According to HSE06 hybrid DFT, the complex formed by an oxygen self-interstitial and phosphorus substituting for silicon in quartz (SiO2) (#154) (charge 0, spin 1/2, about C2 symmetry, nucleus: O with 1 P at 1.57 Å, part of the defect and with the most spin) has a ¹⁷O hyperfine coupling (Axx + Ayy + Azz)/3 of -38.8 MHz, an electron–nuclear dipolar coupling constant T for ¹⁷O (A∥ = A_iso + 2T) of -128 MHz, a quadrupolar coupling constant χ of oxygen-17 of -10.5 MHz, a η_EFG of 0.79, a site spin magnetisation (Voronoi-cell integration) of 0.796 electrons and a s-projected spin magnetization within the atom's PAW sphere of 0.010 electrons.
According to HSE06 hybrid DFT, copper substituting for hafnium in ordered Hf0.5Zr0.5O2 (#7) (polar orthorhombic phase, Hf and Zr in alternate (001) planes, charge -1, spin 1, about C1 symmetry, nucleus: O with 1 Cu at 2.07 Å, 2 Zr at 2.14 to 2.28 Å and 1 Hf at 2.25 Å, 2.07 Å from the atom with the most spin) has a ¹⁷O hyperfine coupling (Axx + Ayy + Azz)/3 of -23.0 MHz, an electron–nuclear dipolar coupling constant T for ¹⁷O (A∥ = A_iso + 2T) of -10.7 MHz, a quadrupolar coupling constant χ of oxygen-17 of -2.73 MHz, a η_EFG of 0.49, a site spin magnetisation (Voronoi-cell integration) of 0.122 electrons and a s-projected spin magnetization within the atom's PAW sphere of 0.006 electrons.
At the DD-PBE0 on HSE06 geometries level, the complex formed by a missing zinc atom and nitrogen substituting for oxygen in ZnO (charge 0, spin 1/2, about C1 symmetry, nucleus: O with 4 Zn at 1.92 to 1.99 Å, 2.79 Å from the atom with the most spin) (remark: this charge is never the stable one) shows a ¹⁷O hyperfine coupling (Axx + Ayy + Azz)/3 of -0.04 MHz, an electron–nuclear dipolar coupling constant T for ¹⁷O (A∥ = A_iso + 2T) of -2.70 MHz, a quadrupolar coupling constant χ of oxygen-17 of -0.97 MHz and a site spin magnetisation (Voronoi-cell integration) of 0.013 electrons.
According to DD-PBE0 on HSE06 geometries, a titanium–oxygen divacancy in rutile (TiO2) (charge -1, spin 1/2, about C1 symmetry, nucleus: O with 3 Ti at 1.93 to 2.00 Å, 2.65 Å from the atom with the most spin) (remark: this charge is never the stable one) has a ¹⁷O hyperfine coupling (Axx + Ayy + Azz)/3 of -4.55 MHz, an electron–nuclear dipolar coupling constant T for ¹⁷O (A∥ = A_iso + 2T) of -4.15 MHz, a quadrupolar coupling constant χ of oxygen-17 of 1.83 MHz and a site spin magnetisation (Voronoi-cell integration) of 0.022 electrons.
At the r2SCAN on HSE06 geometries level, Ti on Hf's site next to a vacancy of O in monoclinic HfO2 (P21/c) (charge -1, spin 1/2, on the O site with 3 Hf at a mean 2.08 Å, about C1 symmetry, nucleus: O with 3 Hf at 2.10 to 2.18 Å and 1 Ti at 2.41 Å, 2.41 Å from the atom with the most spin) (remark: in a test radical the isotropic part was over 25% off the all-electron value) shows a ¹⁷O hyperfine coupling (Axx + Ayy + Azz)/3 of -6.97 MHz and an electron–nuclear dipolar coupling constant T for ¹⁷O (A∥ = A_iso + 2T) of -0.80 MHz.
According to DD-PBE0 on HSE06 geometries, interstitial carbon in α-Al2O3 (charge +1, spin 1/2, about C1 symmetry, nucleus: O with 4 Al at 1.86 to 1.91 Å, 2.36 Å from the atom with the most spin) (remark: this charge is never the stable one) has a ¹⁷O hyperfine coupling (Axx + Ayy + Azz)/3 of -13.7 MHz, an electron–nuclear dipolar coupling constant T for ¹⁷O (A∥ = A_iso + 2T) of -3.58 MHz and a site spin magnetisation (Voronoi-cell integration) of 0.020 electrons.
According to DD-PBE0 on HSE06 geometries, O on N's site next to a vacancy of Al in wurtzite AlN (P63mc) (charge 0, spin 1, about Cs symmetry, nucleus: O with 3 Al at 1.82 Å, part of the defect, 3.55 Å from the atom with the most spin) has a ¹⁷O hyperfine coupling (Axx + Ayy + Azz)/3 of 1.30 MHz, an electron–nuclear dipolar coupling constant T for ¹⁷O (A∥ = A_iso + 2T) of 0.12 MHz, a quadrupolar coupling constant χ of oxygen-17 of 3.39 MHz and a site spin magnetisation (Voronoi-cell integration) of -0.001 electrons.
According to HSE06 hybrid DFT, interstitial H next to interstitial O in beta-Si3N4 (P63/m) (charge 0, spin 1/2, about C1 symmetry, nucleus: O with 1 H at 0.97 Å, part of the defect and with the most spin) (remark: this charge is never the stable one) has a ¹⁷O hyperfine coupling (Axx + Ayy + Azz)/3 of -57.4 MHz, an electron–nuclear dipolar coupling constant T for ¹⁷O (A∥ = A_iso + 2T) of -105 MHz, a quadrupolar coupling constant χ of oxygen-17 of 10.8 MHz, a η_EFG of 0.36, a site spin magnetisation (Voronoi-cell integration) of 0.596 electrons and a s-projected spin magnetization within the atom's PAW sphere of 0.011 electrons.
At the PBEsol on HSE06 geometries level, N on O's site in MgO (Fm-3m) (charge +1, spin 1, about D3d symmetry, nucleus: O with 6 Mg at 2.09 to 2.11 Å, 5.94 Å from the atom with the most spin, mean of 6 alike) shows a ¹⁷O hyperfine coupling (Axx + Ayy + Azz)/3 of -0.18 MHz, an electron–nuclear dipolar coupling constant T for ¹⁷O (A∥ = A_iso + 2T) of -0.58 MHz, a quadrupolar coupling constant χ of oxygen-17 of -0.23 MHz and a site spin magnetisation (Voronoi-cell integration) of 0.007 electrons.
At the PBEsol on HSE06 geometries level, zinc substituting for silicon in sinoite (Si2N2O) (charge +1, spin 3/2, about C1 symmetry, nucleus: O with 2 Si at 1.61 to 1.64 Å, 2.64 Å from the atom with the most spin) (remark: not fully relaxed) shows a ¹⁷O hyperfine coupling (Axx + Ayy + Azz)/3 of -2.45 MHz, an electron–nuclear dipolar coupling constant T for ¹⁷O (A∥ = A_iso + 2T) of -1.68 MHz, a quadrupolar coupling constant χ of oxygen-17 of -4.63 MHz and a site spin magnetisation (Voronoi-cell integration) of 0.030 electrons.
According to HSE06 hybrid DFT, nickel substituting for gallium in beta-Ga2O3 (#12) (charge 0, spin 1/2, on the Ga site with 6 O at a mean 2.00 Å, about C1 symmetry, nucleus: O with 2 Ga at 1.85 to 1.96 Å and 1 Ni at 1.91 Å, 1.91 Å from the atom with the most spin) has a ¹⁷O hyperfine coupling (Axx + Ayy + Azz)/3 of -15.4 MHz, an electron–nuclear dipolar coupling constant T for ¹⁷O (A∥ = A_iso + 2T) of 1.49 MHz, a quadrupolar coupling constant χ of oxygen-17 of 6.79 MHz, a η_EFG of 0.55, a site spin magnetisation (Voronoi-cell integration) of -0.015 electrons and a s-projected spin magnetization within the atom's PAW sphere of 0.001 electrons.
According to HSE06 hybrid DFT, the complex formed by interstitial fluorine and tin substituting for gallium in InGaZnO4 (#10) (Ga and Zn ordered in rows, charge +1, spin 1/2, about Cs symmetry, nucleus: O with 2 Ga at 1.81 to 2.01 Å, with the most spin) has a ¹⁷O hyperfine coupling (Axx + Ayy + Azz)/3 of -35.6 MHz, an electron–nuclear dipolar coupling constant T for ¹⁷O (A∥ = A_iso + 2T) of -87.9 MHz, a quadrupolar coupling constant χ of oxygen-17 of -7.95 MHz, a η_EFG of 0.80, a site spin magnetisation (Voronoi-cell integration) of 0.536 electrons and a s-projected spin magnetization within the atom's PAW sphere of 0.008 electrons.